Calculated properties

We ran r2SCAN on HSE06 geometries on the As-S pair (As(Si)–S(O)) in low quartz (silicon(IV) oxide) (q = 0, S = 1/2, approximately C1 symmetry) and found that its total net spin on arsenic atoms is 0.27 electrons, its total net spin on oxygen atoms is 0.28 electrons, its total net spin on sulfur atoms is 0.43 electrons and its total net spin on silicon atoms is 0.01 electrons.